Relaxed structures from a DFT study of these cases:
- the Σ3 (112)[1-10] symmetric tilt grain boundary in bcc W; pulled along its normal at 0 K with the lateral lattice held, 20-site bicrystal 2.7 Å across at its narrowest with boundaries 13 Å apart
- a perfect crystal of bcc W; pulled normal to (112) at 0 K with the lateral lattice held and no shear, in its smallest cell

They can include metastable forms, forms that only their symmetry keeps from distorting, and reference structures, such as a clean host or a free molecule. Many lattices were held, and may come from another functional. Learned potentials proposed many of the starting structures, and made any amorphous part.

A periodic cell (20 W atoms), relaxed in r2SCAN with the lattice held, which leaves a tensile stress of 0.3 GPa along z:
20
Lattice="4.4875 0 0 0 2.748 0 0 0 26.086" pbc="T T T"
W 0 0.479 0.004
W 2.244 2.289 1.375
W 0 1.377 2.641
W 2.244 0.447 3.94
W 0 2.285 5.228
W 2.244 1.374 6.526
W 0.001 0.463 7.824
W 2.244 2.301 9.112
W 0.001 1.371 10.411
W 2.244 0.459 11.677
W 0.001 2.27 13.047
W 2.244 0.461 14.418
W 0 1.372 15.683
W 2.244 2.302 16.982
W 0 0.464 18.27
W 2.244 1.374 19.568
W 0 2.285 20.866
W 2.244 0.447 22.154
W 0 1.377 23.454
W 2.244 2.288 24.719

A periodic cell (20 W atoms), relaxed in r2SCAN with the lattice held, which leaves a tensile stress of 13.7 GPa along z:
20
Lattice="4.4875 0 0 0 2.748 0 0 0 26.8685" pbc="T T T"
W 4.485 0.452 0.009
W 2.241 2.264 1.424
W 4.485 1.361 2.731
W 2.241 0.435 4.066
W 4.485 2.277 5.392
W 2.241 1.368 6.726
W 4.485 0.459 8.06
W 2.242 2.301 9.387
W 4.485 1.374 10.721
W 2.241 0.47 12.029
W 4.485 2.285 13.443
W 2.242 0.473 14.858
W 4.485 1.376 16.164
W 2.241 2.302 17.499
W 4.485 0.46 18.826
W 2.242 1.369 20.16
W 4.486 2.278 21.494
W 2.241 0.436 22.821
W 4.485 1.363 24.156
W 2.242 2.266 25.463

A periodic cell (20 W atoms), relaxed in r2SCAN with the lattice held, which leaves a tensile stress of 24.3 GPa along z:
20
Lattice="4.4875 0 0 0 2.748 0 0 0 27.6511" pbc="T T T"
W 0 0.424 0.009
W 2.244 2.245 1.471
W 0 1.352 2.82
W 2.244 0.432 4.192
W 0 2.279 5.554
W 2.244 1.373 6.921
W 0 0.466 8.289
W 2.244 2.314 9.651
W 0 1.393 11.024
W 2.244 0.501 12.372
W 0 2.32 13.835
W 2.244 0.499 15.296
W 0 1.392 16.645
W 2.244 2.312 18.017
W 0 0.465 19.38
W 2.244 1.371 20.747
W 0 2.278 22.115
W 2.244 0.43 23.477
W 0 1.35 24.849
W 2.244 2.243 26.197

A periodic cell (20 W atoms), relaxed in r2SCAN with the lattice held, which leaves a tensile stress of 32.5 GPa along z:
20
Lattice="4.4875 0 0 0 2.748 0 0 0 28.4337" pbc="T T T"
W 0.001 0.395 0.011
W 2.246 2.219 1.518
W 0.002 1.335 2.907
W 2.246 0.422 4.317
W 0.002 2.275 5.714
W 2.246 1.373 7.119
W 0.002 0.471 8.523
W 2.245 2.324 9.921
W 0.001 1.41 11.331
W 2.245 0.527 12.72
W 0.001 2.352 14.226
W 2.245 0.53 15.736
W 0.001 1.412 17.123
W 2.245 2.326 18.534
W 0.001 0.472 19.931
W 2.245 1.374 21.336
W 0.001 2.276 22.74
W 2.245 0.421 24.138
W 0.001 1.335 25.548
W 2.245 2.218 26.937

A periodic cell (20 W atoms), relaxed in r2SCAN with the lattice held, which leaves a tensile stress of 37.9 GPa along z:
20
Lattice="4.4875 0 0 0 2.748 0 0 0 29.2163" pbc="T T T"
W 0.004 0.362 0.007
W 2.248 2.188 1.558
W 0.004 1.314 2.984
W 2.248 0.408 4.431
W 0.004 2.27 5.866
W 2.248 1.377 7.312
W 0.004 0.484 8.757
W 2.248 2.345 10.193
W 0.004 1.44 11.639
W 2.248 0.563 13.067
W 0.004 2.391 14.615
W 2.248 0.565 16.166
W 0.004 1.439 17.592
W 2.248 2.345 19.04
W 0.005 0.483 20.474
W 2.248 1.377 21.92
W 0.005 2.27 23.365
W 2.248 0.408 24.801
W 0.004 1.313 26.246
W 2.248 2.19 27.675

A periodic cell (20 W atoms), relaxed in r2SCAN with the lattice held, which leaves a tensile stress of 42.3 GPa along z:
20
Lattice="4.4875 0 0 0 2.748 0 0 0 29.9989" pbc="T T T"
W 4.486 0.34 0.001
W 2.242 2.165 1.595
W 4.486 1.294 3.062
W 2.242 0.394 4.546
W 4.486 2.259 6.018
W 2.242 1.371 7.503
W 4.486 0.485 8.987
W 2.242 2.349 10.46
W 4.486 1.449 11.942
W 2.242 0.578 13.411
W 4.487 2.405 15.002
W 2.243 0.58 16.594
W 0 1.45 18.062
W 2.243 2.35 19.545
W 0 0.485 21.017
W 2.243 1.373 22.502
W 0 2.26 23.986
W 2.243 0.395 25.458
W 0 1.295 26.941
W 2.243 2.167 28.41

A periodic cell (20 W atoms), relaxed in r2SCAN with the lattice held, which leaves a tensile stress of 45.5 GPa along z:
20
Lattice="4.4875 0 0 0 2.748 0 0 0 30.7814" pbc="T T T"
W 0.002 0.337 0.007
W 2.246 2.16 1.636
W 0.002 1.287 3.148
W 2.246 0.391 4.665
W 0.002 2.257 6.177
W 2.246 1.372 7.7
W 0.002 0.486 9.224
W 2.246 2.352 10.734
W 0.003 1.453 12.254
W 2.246 0.582 13.764
W 0.003 2.402 15.395
W 2.247 0.58 17.026
W 0.002 1.452 18.537
W 2.246 2.348 20.056
W 0.002 0.483 21.567
W 2.246 1.367 23.09
W 0.002 2.254 24.616
W 2.246 0.387 26.125
W 0.002 1.286 27.646
W 2.245 2.157 29.154

A periodic cell (20 W atoms), relaxed in r2SCAN with the lattice held, which leaves a tensile stress of 47.9 GPa along z:
20
Lattice="4.4875 0 0 0 2.748 0 0 0 31.564" pbc="T T T"
W 0 0.357 0.005
W 2.244 2.167 1.676
W 0 1.292 3.232
W 2.243 0.395 4.786
W 0 2.259 6.333
W 2.243 1.373 7.892
W 0 0.486 9.453
W 2.243 2.35 10.999
W 4.487 1.454 12.554
W 2.243 0.577 14.109
W 4.486 2.386 15.783
W 2.243 0.577 17.459
W 4.486 1.452 19.013
W 2.243 2.349 20.569
W 4.487 0.485 22.115
W 2.243 1.37 23.675
W 4.487 2.256 25.236
W 2.243 0.391 26.781
W 0 1.288 28.338
W 2.244 2.163 29.89

A periodic cell (20 W atoms), relaxed in r2SCAN with the lattice held, which leaves a tensile stress of 49.4 GPa along z:
20
Lattice="4.4875 0 0 0 2.748 0 0 0 32.3466" pbc="T T T"
W 0.006 0.405 0.007
W 2.25 2.196 1.728
W 0.006 1.307 3.335
W 2.249 0.409 4.922
W 0.004 2.268 6.501
W 2.247 1.378 8.089
W 0.001 0.486 9.685
W 2.245 2.348 11.258
W 0 1.446 12.851
W 2.243 0.559 14.448
W 0 2.34 16.183
W 2.245 0.55 17.904
W 0.003 1.438 19.51
W 2.247 2.335 21.095
W 0.003 0.475 22.674
W 2.247 1.367 24.263
W 0.006 2.26 25.858
W 2.249 0.399 27.431
W 0.006 1.299 29.022
W 2.251 2.188 30.621

A periodic cell (20 W atoms), relaxed in PBEsol with the lattice held, which leaves a tensile stress of 0.3 GPa along z:
20
Lattice="4.4637 0 0 0 2.7334 0 0 0 25.9479" pbc="T T T"
W 2.224 2.271 1.356
W 4.456 1.364 2.615
W 2.224 0.442 3.907
W 4.456 2.271 5.189
W 2.224 1.365 6.48
W 4.456 0.459 7.77
W 2.224 2.289 9.052
W 4.456 1.366 10.345
W 2.224 0.46 11.603
W 4.456 2.247 12.967
W 2.224 0.453 14.33
W 4.456 1.36 15.589
W 2.224 2.283 16.881
W 4.456 0.454 18.163
W 2.224 1.36 19.453
W 4.456 2.266 20.744
W 2.224 0.437 22.026
W 4.456 1.36 23.319
W 2.224 2.266 24.577
W 4.456 0.478 25.941

A periodic cell (20 W atoms), relaxed in PBEsol with the lattice held, which leaves a tensile stress of 14.2 GPa along z:
20
Lattice="4.4637 0 0 0 2.7334 0 0 0 26.7263" pbc="T T T"
W 2.214 2.252 1.397
W 4.446 1.352 2.696
W 2.214 0.432 4.024
W 4.446 2.265 5.345
W 2.214 1.361 6.672
W 4.446 0.457 7.999
W 2.214 2.289 9.319
W 4.446 1.37 10.647
W 2.214 0.469 11.947
W 4.446 2.267 13.353
W 2.214 0.477 14.76
W 4.446 1.377 16.059
W 2.214 2.296 17.387
W 4.446 0.463 18.708
W 2.214 1.367 20.035
W 4.445 2.271 21.362
W 2.214 0.438 22.683
W 4.446 1.356 24.01
W 2.214 2.257 25.31
W 4.446 0.461 26.716

A periodic cell (20 W atoms), relaxed in PBEsol with the lattice held, which leaves a tensile stress of 24.5 GPa along z:
20
Lattice="4.4637 0 0 0 2.7334 0 0 0 27.5047" pbc="T T T"
W 2.215 2.233 1.443
W 4.447 1.341 2.785
W 2.215 0.427 4.149
W 4.447 2.265 5.506
W 2.215 1.363 6.867
W 4.447 0.462 8.228
W 2.215 2.3 9.585
W 4.447 1.386 10.949
W 2.215 0.493 12.291
W 4.447 2.294 13.742
W 2.215 0.498 15.196
W 4.447 1.39 16.537
W 2.215 2.303 17.901
W 4.447 0.465 19.258
W 2.215 1.366 20.62
W 4.447 2.268 21.98
W 2.215 0.43 23.338
W 4.447 1.343 24.702
W 2.215 2.235 26.044
W 4.447 0.436 27.496

A periodic cell (20 W atoms), relaxed in PBEsol with the lattice held, which leaves a tensile stress of 32.9 GPa along z:
20
Lattice="4.4637 0 0 0 2.7334 0 0 0 28.2832" pbc="T T T"
W 2.211 2.212 1.484
W 4.443 1.328 2.866
W 2.211 0.42 4.266
W 4.443 2.262 5.66
W 2.211 1.364 7.057
W 4.443 0.467 8.454
W 2.211 2.31 9.848
W 4.443 1.401 11.249
W 2.211 0.517 12.63
W 4.443 2.315 14.128
W 2.211 0.514 15.625
W 4.443 1.399 17.007
W 2.211 2.307 18.408
W 4.443 0.465 19.802
W 2.211 1.362 21.199
W 4.443 2.26 22.596
W 2.211 0.417 23.989
W 4.443 1.326 25.39
W 2.211 2.211 26.772
W 4.443 0.412 28.27

A periodic cell (20 W atoms), relaxed in PBEsol with the lattice held, which leaves a tensile stress of 38.6 GPa along z:
20
Lattice="4.4637 0 0 0 2.7334 0 0 0 29.0616" pbc="T T T"
W 2.212 2.19 1.521
W 4.444 1.311 2.943
W 2.212 0.409 4.379
W 4.444 2.256 5.809
W 2.212 1.365 7.246
W 4.444 0.473 8.684
W 2.212 2.32 10.114
W 4.444 1.418 11.551
W 2.212 0.54 12.972
W 4.444 2.341 14.513
W 2.212 0.538 16.052
W 4.444 1.416 17.473
W 2.212 2.318 18.91
W 4.444 0.471 20.34
W 2.212 1.363 21.777
W 4.444 2.255 23.215
W 2.212 0.407 24.645
W 4.444 1.31 26.082
W 2.212 2.188 27.503
W 4.444 0.387 29.043

A periodic cell (20 W atoms), relaxed in PBEsol with the lattice held, which leaves a tensile stress of 43.0 GPa along z:
20
Lattice="4.4637 0 0 0 2.7334 0 0 0 29.8401" pbc="T T T"
W 2.216 2.174 1.559
W 4.448 1.299 3.02
W 2.216 0.4 4.493
W 4.448 2.249 5.958
W 2.216 1.361 7.436
W 4.448 0.474 8.911
W 2.216 2.323 10.378
W 4.448 1.424 11.85
W 2.216 0.549 13.313
W 4.448 2.352 14.894
W 2.216 0.552 16.478
W 4.448 1.426 17.939
W 2.216 2.326 19.412
W 4.448 0.477 20.878
W 2.216 1.364 22.355
W 4.448 2.251 23.831
W 2.216 0.403 25.298
W 4.448 1.302 26.769
W 2.216 2.177 28.233
W 4.448 0.373 29.813

A periodic cell (20 W atoms), relaxed in PBEsol with the lattice held, which leaves a tensile stress of 46.2 GPa along z:
20
Lattice="4.4637 0 0 0 2.7334 0 0 0 30.6185" pbc="T T T"
W 2.21 2.179 1.599
W 4.442 1.303 3.106
W 2.21 0.405 4.614
W 4.441 2.25 6.118
W 2.21 1.364 7.631
W 4.442 0.476 9.148
W 2.21 2.324 10.649
W 4.442 1.424 12.16
W 2.21 0.548 13.662
W 4.442 2.338 15.29
W 2.21 0.541 16.909
W 4.442 1.417 18.416
W 2.21 2.315 19.923
W 4.442 0.47 21.428
W 2.21 1.356 22.94
W 4.442 2.244 24.457
W 2.21 0.396 25.958
W 4.442 1.296 27.47
W 2.211 2.172 28.972
W 4.442 0.382 30.6

A periodic cell (20 W atoms), relaxed in PBEsol with the lattice held, which leaves a tensile stress of 48.5 GPa along z:
20
Lattice="4.4637 0 0 0 2.7334 0 0 0 31.397" pbc="T T T"
W 2.206 2.199 1.639
W 4.438 1.316 3.191
W 2.206 0.415 4.733
W 4.438 2.255 6.273
W 2.207 1.364 7.823
W 4.439 0.47 9.379
W 2.206 2.313 10.914
W 4.438 1.41 12.463
W 2.206 0.528 14.007
W 4.441 2.303 15.68
W 2.206 0.519 17.337
W 4.439 1.402 18.89
W 2.207 2.303 20.432
W 4.44 0.465 21.974
W 2.208 1.356 23.522
W 4.439 2.249 25.078
W 2.208 0.406 26.613
W 4.439 1.31 28.162
W 2.207 2.192 29.706
W 4.439 0.417 31.376

A periodic cell (20 W atoms), relaxed in PBEsol with the lattice held, which leaves a tensile stress of 49.3 GPa along z:
20
Lattice="4.4637 0 0 0 2.7334 0 0 0 31.7862" pbc="T T T"
W 2.204 2.204 1.663
W 4.436 1.315 3.23
W 2.205 0.409 4.797
W 4.437 2.247 6.346
W 2.205 1.349 7.921
W 4.437 0.453 9.486
W 2.206 2.288 11.045
W 4.438 1.385 12.603
W 2.206 0.494 14.181
W 4.435 2.267 15.859
W 2.205 0.503 17.557
W 4.437 1.391 19.124
W 2.205 2.297 20.69
W 4.437 0.458 22.24
W 2.205 1.357 23.814
W 4.437 2.253 25.38
W 2.205 0.418 26.938
W 4.437 1.321 28.497
W 2.204 2.211 30.072
W 4.44 0.439 31.755

A periodic cell (20 W atoms), relaxed in PBEsol with the lattice held, which leaves a tensile stress of 49.7 GPa along z:
20
Lattice="4.4637 0 0 0 2.7334 0 0 0 31.9808" pbc="T T T"
W 2.21 2.199 1.686
W 4.44 1.308 3.256
W 2.207 0.396 4.837
W 4.44 2.237 6.387
W 2.208 1.333 7.977
W 4.44 0.437 9.544
W 2.208 2.265 11.116
W 4.44 1.364 12.673
W 2.207 0.467 14.271
W 4.442 2.245 15.943
W 2.208 0.501 17.675
W 4.44 1.392 19.244
W 2.208 2.305 20.829
W 4.44 0.464 22.378
W 2.208 1.368 23.967
W 4.44 2.263 25.531
W 2.208 0.436 27.105
W 4.439 1.337 28.664
W 2.209 2.234 30.262
W 4.436 0.457 31.934

A periodic cell (20 W atoms), relaxed in RPBE with the lattice held, which leaves a tensile stress of 0.3 GPa along z:
20
Lattice="4.5238 0 0 0 2.7702 0 0 0 26.297" pbc="T T T"
W 4.518 0.486 0.003
W 2.256 2.31 1.384
W 4.518 1.388 2.66
W 2.256 0.452 3.97
W 4.518 2.305 5.268
W 2.256 1.387 6.576
W 4.518 0.468 7.885
W 2.256 2.322 9.183
W 4.518 1.385 10.493
W 2.256 0.465 11.768
W 4.518 2.284 13.151
W 2.256 0.462 14.533
W 4.518 1.383 15.808
W 2.256 2.319 17.118
W 4.518 0.465 18.417
W 2.256 1.382 19.725
W 4.518 2.3 21.033
W 2.256 0.446 22.331
W 4.518 1.382 23.642
W 2.256 2.302 24.916

A periodic cell (20 W atoms), relaxed in RPBE with the lattice held, which leaves a tensile stress of 12.7 GPa along z:
20
Lattice="4.5238 0 0 0 2.7702 0 0 0 27.0859" pbc="T T T"
W 4.516 0.468 0.004
W 2.254 2.291 1.43
W 4.516 1.377 2.747
W 2.254 0.444 4.093
W 4.516 2.3 5.43
W 2.254 1.383 6.775
W 4.516 0.467 8.12
W 2.254 2.323 9.457
W 4.516 1.389 10.803
W 2.254 0.475 12.12
W 4.516 2.299 13.546
W 2.254 0.478 14.973
W 4.516 1.391 16.29
W 2.254 2.324 17.636
W 4.516 0.467 18.973
W 2.254 1.383 20.318
W 4.516 2.3 21.663
W 2.254 0.442 23
W 4.515 1.375 24.346
W 2.254 2.289 25.663

A periodic cell (20 W atoms), relaxed in RPBE with the lattice held, which leaves a tensile stress of 22.3 GPa along z:
20
Lattice="4.5238 0 0 0 2.7702 0 0 0 27.8748" pbc="T T T"
W 2.258 2.265 1.469
W 4.52 1.36 2.828
W 2.258 0.433 4.211
W 4.52 2.294 5.585
W 2.258 1.38 6.964
W 4.52 0.466 8.344
W 2.258 2.327 9.718
W 4.52 1.4 11.101
W 2.258 0.495 12.46
W 4.52 2.32 13.934
W 2.258 0.49 15.406
W 4.52 1.396 16.766
W 2.258 2.324 18.149
W 4.52 0.462 19.523
W 2.258 1.376 20.902
W 4.52 2.29 22.282
W 2.258 0.428 23.655
W 4.52 1.355 25.039
W 2.258 2.26 26.397
W 4.52 0.436 27.872

A periodic cell (20 W atoms), relaxed in RPBE with the lattice held, which leaves a tensile stress of 29.8 GPa along z:
20
Lattice="4.5238 0 0 0 2.7702 0 0 0 28.6637" pbc="T T T"
W 2.254 2.242 1.514
W 4.516 1.345 2.914
W 2.254 0.423 4.334
W 4.516 2.29 5.745
W 2.254 1.379 7.161
W 4.516 0.468 8.577
W 2.254 2.336 9.987
W 4.516 1.413 11.408
W 2.254 0.516 12.807
W 4.516 2.344 14.327
W 2.254 0.513 15.846
W 4.516 1.41 17.246
W 2.254 2.332 18.666
W 4.516 0.466 20.077
W 2.254 1.376 21.493
W 4.516 2.287 22.909
W 2.254 0.42 24.319
W 4.516 1.343 25.74
W 2.254 2.239 27.139
W 4.516 0.412 28.66

A periodic cell (20 W atoms), relaxed in RPBE with the lattice held, which leaves a tensile stress of 34.8 GPa along z:
20
Lattice="4.5238 0 0 0 2.7702 0 0 0 29.4526" pbc="T T T"
W 2.255 2.221 1.554
W 4.517 1.33 2.993
W 2.255 0.414 4.451
W 4.517 2.286 5.898
W 2.255 1.382 7.355
W 4.517 0.478 8.812
W 2.255 2.35 10.259
W 4.517 1.433 11.716
W 2.255 0.543 13.156
W 4.517 2.375 14.717
W 2.255 0.546 16.281
W 4.517 1.436 17.72
W 2.255 2.353 19.177
W 4.517 0.481 20.624
W 2.255 1.386 22.082
W 4.517 2.289 23.538
W 2.255 0.418 24.986
W 4.517 1.334 26.442
W 2.255 2.225 27.883
W 4.517 0.392 29.443

A periodic cell (20 W atoms), relaxed in RPBE with the lattice held, which leaves a tensile stress of 38.7 GPa along z:
20
Lattice="4.5238 0 0 0 2.7702 0 0 0 30.2415" pbc="T T T"
W 2.246 2.209 1.597
W 4.507 1.323 3.078
W 2.245 0.41 4.573
W 4.507 2.284 6.056
W 2.246 1.384 7.553
W 4.508 0.484 9.048
W 2.246 2.358 10.533
W 4.508 1.445 12.026
W 2.246 0.558 13.508
W 4.507 2.388 15.112
W 2.246 0.56 16.718
W 4.508 1.447 18.199
W 2.246 2.359 19.693
W 4.508 0.485 21.176
W 2.246 1.385 22.674
W 4.508 2.284 24.169
W 2.246 0.41 25.654
W 4.508 1.322 27.147
W 2.246 2.209 28.628
W 4.507 0.38 30.234

A periodic cell (20 W atoms), relaxed in RPBE with the lattice held, which leaves a tensile stress of 41.5 GPa along z:
20
Lattice="4.5238 0 0 0 2.7702 0 0 0 31.0304" pbc="T T T"
W 2.255 2.222 1.634
W 4.517 1.333 3.162
W 2.255 0.422 4.69
W 4.517 2.293 6.214
W 2.255 1.394 7.746
W 4.517 0.494 9.284
W 2.255 2.369 10.802
W 4.517 1.455 12.336
W 2.255 0.568 13.856
W 4.517 2.385 15.509
W 2.255 0.56 17.149
W 4.516 1.449 18.677
W 2.255 2.359 20.205
W 4.517 0.487 21.729
W 2.255 1.386 23.261
W 4.517 2.286 24.8
W 2.255 0.412 26.317
W 4.517 1.325 27.851
W 2.255 2.212 29.371
W 4.518 0.396 31.026

A periodic cell (20 W atoms), relaxed in RPBE with the lattice held, which leaves a tensile stress of 43.5 GPa along z:
20
Lattice="4.5238 0 0 0 2.7702 0 0 0 31.8194" pbc="T T T"
W 2.25 2.252 1.67
W 4.511 1.356 3.246
W 2.249 0.445 4.807
W 4.51 2.31 6.369
W 2.249 1.408 7.935
W 4.511 0.502 9.513
W 2.249 2.373 11.064
W 4.511 1.457 12.638
W 2.249 0.563 14.199
W 4.51 2.36 15.903
W 2.25 0.546 17.578
W 4.511 1.444 19.155
W 2.25 2.355 20.716
W 4.511 0.491 22.278
W 2.249 1.393 23.845
W 4.511 2.299 25.422
W 2.25 0.429 26.974
W 4.511 1.345 28.546
W 2.249 2.24 30.109
W 4.509 0.441 31.81

A periodic cell (20 W atoms), relaxed in RPBE with the lattice held, which leaves a tensile stress of 43.9 GPa along z:
20
Lattice="4.5238 0 0 0 2.7702 0 0 0 32.0166" pbc="T T T"
W 4.505 0.464 0.009
W 2.244 2.277 1.685
W 4.506 1.375 3.279
W 2.244 0.465 4.843
W 4.506 2.325 6.418
W 2.243 1.422 7.989
W 4.506 0.512 9.581
W 2.244 2.383 11.135
W 4.506 1.463 12.721
W 2.244 0.568 14.289
W 4.504 2.354 16.015
W 2.244 0.541 17.694
W 4.506 1.442 19.288
W 2.244 2.352 20.853
W 4.506 0.492 22.427
W 2.244 1.394 23.997
W 4.506 2.304 25.588
W 2.243 0.432 27.143
W 4.505 1.351 28.729
W 2.244 2.247 30.297

A periodic cell (1 W atom), relaxed in r2SCAN with the lattice held, which leaves a compressive stress of 0.1 GPa along z:
1
Lattice="0 2.748 0 -2.2437 -0.916 1.2954 2.2437 -0.916 1.2954" pbc="T T T"
W 0 0 0

A periodic cell (1 W atom), relaxed in r2SCAN with the lattice held, which leaves a tensile stress of 13.9 GPa along z:
1
Lattice="0 2.748 0 -2.2437 -0.916 1.3343 2.2437 -0.916 1.3343" pbc="T T T"
W 0 0 0

A periodic cell (1 W atom), relaxed in r2SCAN with the lattice held, which leaves a tensile stress of 25.0 GPa along z:
1
Lattice="0 2.748 0 -2.2437 -0.916 1.3731 2.2437 -0.916 1.3731" pbc="T T T"
W 0 0 0

A periodic cell (1 W atom), relaxed in r2SCAN with the lattice held, which leaves a tensile stress of 33.7 GPa along z:
1
Lattice="0 2.748 0 -2.2437 -0.916 1.412 2.2437 -0.916 1.412" pbc="T T T"
W 0 0 0
